Computed values

Calculations on CH3CH(CH3)CH3 adsorbed on the Al/Rh termination of RhAl(110) with detailed balance with unit sticking on optB88-vdW//rev-vdW-DF2 (remark: the same calculation in rev-vdW-DF2 missed its lab check on binding energies) yield a log₁₀ of the desorption rate coefficient in s⁻¹ at 200 °C of 9.8, a log₁₀ of the desorption rate coefficient in s⁻¹ at 300 °C of 10.8 and a log₁₀ of the desorption rate coefficient in s⁻¹ at 400 °C of 11.4.